Computed values

phonons alone in PBEsol, at 300 K gives ordered Mg0.5Hg0.5Pd (P4/mmm) a mean free path of electrons at 300 K of 26.6 nm.
phonons alone in r²SCAN, at 300 K gives CuTcSc2 (P4/mmm) a mean free path of electrons at 300 K of 7.3 nm.
phonons alone in PBEsol, at 300 K predicts that AlLaGeH (P4/nmm) has a mean free path of electrons at 300 K of 6.7 nm.
phonons alone in PBEsol, at 300 K predicts that CsRh2As2 (I4/mmm) has a mean free path of electrons at 300 K of 12.4 nm.
phonons alone in PBEsol, at 300 K gives PbTiS2 (R-3m) a mean free path of electrons at 300 K of 5.7 nm.
phonons alone in PBEsol, at 300 K gives Os3RuZr4 (I4/mmm) a mean free path of electrons at 300 K of 42.0 nm.
phonons alone in r²SCAN, at 300 K predicts that AlScC (Cmcm) has a mean free path of electrons at 300 K of 22.6 nm.
phonons alone in PBEsol, at 300 K predicts that TlPt (P63/mmc) has a mean free path of electrons at 300 K of 22.0 nm.